Calculated properties

| formula | symmetry | method | result |
|---|---|---|---|
| strontium palladium oxide (SrPdO3) | No. 20 | DFT (r2SCAN) | electron m* (∥ b) 0.99 mₑ; c-axis electron effective mass 1.3 mₑ; effective mass of electrons along the crystallographic a axis 3.5 mₑ |
| C13H12HgN8 | No. 2 | r²SCAN+rVV10 | m*h (18° off [110]) 9.6 mₑ; m*h (11° off [1−10]) 18 mₑ; hole mass 10° off the ab-plane normal 41 mₑ |
| silver mercury nickel fluoride (AgHgNiF6) | No. 15 | r²SCAN+U | mean net atomic charge of Ag from Bader analysis 1.27 e; mean net atomic charge of Hg from Bader analysis 1.33 e; mean net atomic charge of Ni from Bader analysis 1.51 e; mean net atomic charge of F from Bader analysis -0.69 e |
| RbCrP2Se7 | No. 5 | hybrid DFT (HSE06) | calculated band gap 2.34 eV |